Simulation summary

| Crystal | Symmetry | Case | Theory | Result |
|---|---|---|---|---|
| trigonal Mo4S7Se | P3m1, trigonal | -1% (0001) biaxial strain | MACE-MPA-0+D3(BJ) (machine-learned potential) | elastic strain energy 4.057 meV per atom; average in-plane normal stress (+ tensile, − compressive) -3.684 GPa |
| Ga3PAs2 | P3m1 | at 6 GPa | PBE | a-axis length 3.890 Å; unit cell dimension c 19.28 Å; crystallographic density D_x 5.126 g/cm^3; average nearest-neighbor distance 2.379 Å; shortest P nearest-neighbour distance 2.338 Å; longest P bond length in the first coordination shell 2.367 Å |